[r²SCAN] orthorhombic perovskite calcium manganite: volume = 10.2 Å³ per atom